| Crystal | Space group | System | Method | Remark | Result |
|---|---|---|---|---|---|
| YPdRhGe$_{2}$ | I-4m2 | - | LAK | - | mean atomic volume 18.5 A^3/atom |
| BaAgN$_{2}$ | P4/mmm | - | WC | - | N(E) within ~0.2 eV of E$_{F}$ 1.105 states/eV per atom; mean Fermi speed 3.019 10⁵ m/s; shear modulus (VRH average) 26.99 GPa; modulus of elasticity (Hill average) 73.03 GPa; elastic constant C$_{11}$ 180.2 GPa; elastic constant C$_{12}$ 97.13 GPa |
| Sc3SeS2 | Immm | - | MACE-MPA-0 (machine-learned potential) | - | lowest zone-centre optic mode frequency (negative when imaginary) 62.83 1/cm |
| Pb$_{2}$GeSi$_{7}$ | R3m | - | PBEsol | - | formation energy 0.27 eV per atom |
| Cd$_{2}$SiGeP$_{2}$Bi$_{2}$ | C2 | - | r2SCAN | - | average bond length from Ge to its 2 closest atoms 2.404 Å; average bond length from Si to its 2 closest atoms 2.291 Å |
| Cs$_{4}$TlI$_{4}$Cl | I4 | uniaxial ε_[100] = +1.6%, ε$_{⊥}$ = 0 | HSE06 | - | mean nearest-neighbour distance 3.477 Å; minimum first-shell distance around Tl 2.997 Å; longest Tl bond length in the first coordination shell 2.997 Å |
| Ba$_{2}$CuAgO$_{3}$ | Cm | - | PBEsol | doubtful | harmonic mean of the directional hole effective masses 3.381 m_0 |
| Cd$_{2}$Mg$_{2}$STe$_{3}$ | P3m1 | - | PET-MAD-S 1.6 (machine-learned potential) | - | formation energy -0.90 eV per atom |